| Formula | Space group | Case | Theory | Remark | Result |
|---|---|---|---|---|---|
| orthorhombic Cu2 Ge1 Hg1 Se2 Te2 | Fmm2, orthorhombic | (110) facet, 8.9 Å thin film | HSE06 hybrid DFT | doubtful: it includes the strain energy of another functional's geometry | surface energy γ 0.5 J m-2 |
| monoclinic Ba4 P1 Pt1 | C2/c, monoclinic | (001) facet, 6.3 Å thin film | r2SCAN meta-GGA | - | DOS within ~0.2 eV of E_F 0.805 states/eV per atom |